Simulation summary

Ba2ZnSn (space group Fm-3m, cubic) by r²SCAN => lowest optical phonon at the zone centre (negative if imaginary) 55.61 cm⁻¹
Mn2CoSi (space group F-43m, cubic), on the lattice of Mn2RuSi by PET-OMat-S (machine-learned potential) => lowest optical phonon at the zone centre (negative if imaginary) 217.4 cm⁻¹
ordered Ga0.2Al0.8N (space group Imm2, orthorhombic) by r²SCAN => lowest optical phonon at the zone centre (negative if imaginary) 162.3 cm⁻¹, mean lattice thermal conductivity at 300 K 109.9 W/(m K), mean lattice thermal conductivity at 300 K with a single isotope of each element 113.5 W/(m K)
LiAlTe2 (lithium aluminum telluride) (space group P-3m1, trigonal) by GGA-PBEsol => lowest optical phonon at the zone centre (negative if imaginary) 93.98 cm⁻¹, mean electronic relative permittivity 10.86, mean lattice thermal conductivity at 300 K 2.239 W/(m K), lattice thermal conductivity across the c axis at 300 K 2.789 W/(m K), lattice thermal conductivity along the c axis at 300 K 1.140 W/(m K), mean lattice thermal conductivity at 300 K with a single isotope of each element 2.272 W/(m K)
Cr2Rh (space group Fd-3m) by DFT-LDA => lowest optical phonon at the zone centre (negative if imaginary) 162.6 cm⁻¹
LuBrI2 (space group P21/m, monoclinic), -0.75% biaxial strain in the (010) plane by rVV10 => lowest optical phonon at the zone centre (negative if imaginary) 36.22 cm⁻¹
MnAlTe (space group F-43m), on the lattice of MnRhTe by r²SCAN => lowest optical phonon at the zone centre (negative if imaginary) 88.52 cm⁻¹
ordered Mg0.8Hg0.2S0.2Te0.8 (space group R3m, rhombohedral) by GGA-PBEsol => lowest optical phonon at the zone centre (negative if imaginary) 18.54 cm⁻¹
PoO2 (polonium dioxide) (space group Fm-3m, cubic), +1% biaxial strain in the (001) plane by HISS+SOC => lowest optical phonon at the zone centre (negative if imaginary) -164.9 cm⁻¹
Rb3TlCl4 (space group I4/mmm, tetragonal) by r²SCAN => lowest optical phonon at the zone centre (negative if imaginary) 23.57 cm⁻¹, mean electronic relative permittivity 2.650, long-wavelength refractive index (mean over directions) 1.628, birefringence (extraordinary less ordinary index) -0.021
LiMgPtP (space group F-43m, cubic) by r²SCAN => lowest optical phonon at the zone centre (negative if imaginary) -100.2 cm⁻¹
ScPdGa5 (space group P4/mmm) by r²SCAN => lowest optical phonon at the zone centre (negative if imaginary) 88.32 cm⁻¹
LaAgMgAl4 (space group P4/mmm, tetragonal), on the lattice of LaAgMgIn4 by r²SCAN => lowest optical phonon at the zone centre (negative if imaginary) 56.22 cm⁻¹
Si7Ge9 (space group P3m1), +2.4% uniaxial strain along [0001] by PET-OMat-S (machine-learned potential) => lowest optical phonon at the zone centre (negative if imaginary) 38.06 cm⁻¹
GeS (space group P3m1), +2% biaxial strain in the (0001) plane, other dimensions held by r²SCAN+rVV10 => lowest optical phonon at the zone centre (negative if imaginary) 234.7 cm⁻¹
CaReF6 (space group R-3, rhombohedral), -1% biaxial strain in the (11-20) plane by GGA-PBEsol => lowest optical phonon at the zone centre (negative if imaginary) 32.31 cm⁻¹
orthorhombic tin monoselenide (space group Pnma, orthorhombic) by r²SCAN+rVV10 => lowest optical phonon at the zone centre (negative if imaginary) 33.96 cm⁻¹
L12 HfPt3 (space group Pm-3m, cubic), -2.25% biaxial strain in the (001) plane by SevenNet-0 (machine-learned potential) => lowest optical phonon at the zone centre (negative if imaginary) 55.68 cm⁻¹
ordered Cs0.5Rb0.5VN2 (space group F-43m, cubic), +2% uniaxial strain along [110], other dimensions held by r²SCAN => lowest optical phonon at the zone centre (negative if imaginary) 68.09 cm⁻¹
ordered MgZn0.5Cd0.5HfO4 (space group Imm2, orthorhombic), on the lattice of Mg2ZnCdPt2O8 by SevenNet-l3i5 (machine-learned potential) => lowest optical phonon at the zone centre (negative if imaginary) 71.58 cm⁻¹
Cu2TeF6 (space group P-31m, trigonal) by SevenNet-l3i5+D3(BJ) (machine-learned potential) => lowest optical phonon at the zone centre (negative if imaginary) -85.13 cm⁻¹
PbCdBr2I2 (space group C2/m, monoclinic), +2.25% shear strain between [010] and [001] by HSE06+D3 => lowest optical phonon at the zone centre (negative if imaginary) 33.24 cm⁻¹
TlNO3 (space group R3m) by MACE-MPA-0 (machine-learned potential) (remark: doubtful: it relaxed to a cell whose proportions differ from the given one's by over 8%) => lowest optical phonon at the zone centre (negative if imaginary) 66.54 cm⁻¹
Sc3Cu4Si2 (space group P-62m, hexagonal) by PET-MAD-S 1.6 (machine-learned potential) => lowest optical phonon at the zone centre (negative if imaginary) 122.0 cm⁻¹
ordered CdGeAs0.5PSb0.5 (space group C2, monoclinic) by r²SCAN => lowest optical phonon at the zone centre (negative if imaginary) 50.45 cm⁻¹
YGaF6 (space group R-3, rhombohedral) by PET-MAD-S 1.6 (machine-learned potential) => lowest optical phonon at the zone centre (negative if imaginary) 109.8 cm⁻¹
La2SnSe4 (space group C2/m, monoclinic), on the lattice of Y2SnSe4 by GGA-PBEsol => lowest optical phonon at the zone centre (negative if imaginary) 52.64 cm⁻¹
Cd4Zn2Se2Te3S (space group P1, triclinic) by MACE-MPA-0 (machine-learned potential) => lowest optical phonon at the zone centre (negative if imaginary) 37.11 cm⁻¹
NiCuAl2 (space group I-4m2) by HSEsol => lowest optical phonon at the zone centre (negative if imaginary) 170.8 cm⁻¹
ordered HgSi0.5Ge0.5P2 (space group I-4, tetragonal) by r²SCAN => lowest optical phonon at the zone centre (negative if imaginary) 42.52 cm⁻¹
TaCo2Ga (space group Fm-3m, cubic), -2.4% biaxial strain in the (001) plane by HSE => lowest optical phonon at the zone centre (negative if imaginary) 171.0 cm⁻¹
RhCuTe4 (space group P2/m, monoclinic) by r²SCAN => lowest optical phonon at the zone centre (negative if imaginary) 59.92 cm⁻¹